- monoclinic HfO₂ with a fluorinated (001) face carrying bridging fluorine at an areal density of 7.6 nm⁻², C atom (bonded to 2 O and C) of intact adsorbed acetic acid, coverage 0.95 per nm²: r²SCAN+rVV10 (remark: one of several forms of this termination; the surface is metastable, as it has a lower form) shortest bond length C-O 1.25 Å, longest bond length C-O 1.29 Å, bond length C-C 1.49 Å, height above the adsorbate-free surface's top heavy atom 1.9 Å